{"formula": "Ba8Bi4OF2", "sg": "I4/mmm, no. 139", "xc": "r2SCAN+rVV10", "ratio of bulk modulus to shear modulus": 1.73, "longitudinal speed of sound [km/s]": 3.25, "shear-wave speed cs [km/s]": 1.85, "vm [km/s]": 2.06, "θ_Debye [K]": 188, "minimum lattice contribution to the thermal conductivity [W/mK]": 0.36}
{"formula": "Cs3PtO4", "sg": "I4/mmm", "xc": "r²SCAN", "conduction-band effective mass parallel to the ab plane [m_e]": 4.0, "me*[001] [m_e]": 20}